DFT results

[r2SCAN ΔSCF] wurtzite GaN [No. 186], interstitial Ir atom (Ir_i), charge +3, atom: Ir with 6 N at 2.17 to 2.22 Å and 6 Ga at 2.33 to 2.78 Å, part of the defect (remark: such values missed their lab check, which had only other elements; the frozen core may make Ir's shifts too large): Ir 4f BE shift referenced to the Ir_i defect with charge +1 = 2.23 eV, initial-state term of ΔE_B(Ir 4f) (reference: interstitial Ir, defect charge +1) = 2.25 eV, core-hole screening contribution to the Ir 4f binding-energy shift with respect to the iridium interstitial with charge +1 = -0.02 eV